Calculated properties

Formula, Symmetry, Method, Remark, Result
intermetallic Pt5ZnAl2, Cmmm, r2SCAN meta-GGA, -, elastic modulus c11 304 GPa; elastic modulus c12 186 GPa; elastic modulus c13 182 GPa; elastic modulus c22 326 GPa; elastic modulus c23 164 GPa; elastic modulus c33 326 GPa
Na5Nd4Ge4O16F, I-4, r2SCAN meta-GGA, -, bulk-to-shear modulus ratio 2.33; P-wave velocity VP 5.35 km s⁻¹; transverse sound velocity 2.80 km s⁻¹; vm 3.13 km s⁻¹; Debye characteristic temperature 389 K; κ_min 1.1 W/mK
Cs2PaUS6, Fm-3m, r²SCAN+rVV10, -, energy above the convex hull 0.0 meV atom⁻¹; cohesive energy of the solid 5.05 eV/atom; theoretical density 5.34 g/cm3; SOC-corrected formation energy -1.770 eV/atom
intermetallic Ti2NiAl, I4/mmm, r2SCAN meta-GGA, -, mean Bader basin volume V_Bader of Ti 13.3 Å^3; mean Bader basin volume V_Bader of Ni 18.2 Å^3; mean Bader basin volume V_Bader of Al 13.5 Å^3
RbAcSnS4, P21/m, r²SCAN+rVV10, elastically unstable, elastic modulus c44 7.1 GPa; elastic modulus c55 13.8 GPa; elastic modulus c66 -8.8 GPa; elastic modulus c15 -9.2 GPa; elastic modulus c25 0.2 GPa; elastic modulus c35 0.1 GPa
C8H2Cu2N12O, C2/c, r²SCAN+rVV10, -, elastic modulus c44 19.1 GPa; elastic modulus c55 20.1 GPa; elastic modulus c66 12.4 GPa; elastic modulus c15 -3.0 GPa; elastic modulus c25 7.3 GPa; elastic modulus c35 1.2 GPa
olivine-type LiInGeO4, -, r2SCAN meta-GGA, -, minimum germanium–oxygen bond distance d_min 1.73 Å; minimum indium–oxygen bond distance d_min 2.12 Å; minimum lithium–oxygen bond distance d_min 2.12 Å
Na2CdZrS4, P2/m, HSE06 hybrid DFT, -, computed VBM–CBM gap 1.65 eV
Y2Ga2GeSi, Amm2, r2SCAN meta-GGA, -, mean Bader basin volume V_Bader of Y 16.0 Å^3; mean Bader basin volume V_Bader of Ga 19.5 Å^3; mean Bader basin volume V_Bader of Ge 24.9 Å^3; mean Bader basin volume V_Bader of Si 24.3 Å^3
intermetallic Y2NiRu3, R-3m, r2SCAN meta-GGA, "metallic, and in good metals electrons carry most of the heat", electronic part of the thermal conductivity at 300 K derived from the electrical resistivity via the W–F law 20 W/mK; bulk-to-shear modulus ratio 3.23; P-wave velocity VP 5.17 km s⁻¹; transverse sound velocity 2.42 km s⁻¹; vm 2.72 km s⁻¹; Debye characteristic temperature 315 K; κ_min 0.84 W/mK
Sm2SiO4Te, Pbcm, r2SCAN meta-GGA, -, formation energy -3.18 eV/atom
intermetallic Sr2SnBi4, I4/mmm, r²SCAN+rVV10, -, hyperbolic window width 0.00 eV; average interband ε₂ between 800 and 2500 nm 33
Rb4OTe, Cmcm, r²SCAN+rVV10, -, mean Bader basin volume V_Bader of Rb 30.4 Å^3; mean Bader basin volume V_Bader of O 21.4 Å^3; mean Bader basin volume V_Bader of Te 65.7 Å^3
gadolinium zinc aluminum sulfide Gd3ZnAlS7, P6_3, r2SCAN meta-GGA, -, shear modulus 32.6 GPa; E-modulus 82.2 GPa; Poisson's ratio 0.26; theoretical density 5.09 g/cm3; bulk modulus (K) 57.1 GPa; A^U 0.27
RuOF2, Pca21, r²SCAN+rVV10, elastically unstable, elastic modulus c11 207 GPa; elastic modulus c12 20.5 GPa; elastic modulus c13 88.8 GPa; elastic modulus c22 75.4 GPa; elastic modulus c23 18.0 GPa; elastic modulus c33 187 GPa
Ba6TeSe3Cl2, C2/m, r²SCAN+rVV10, -, formation energy -2.30 eV/atom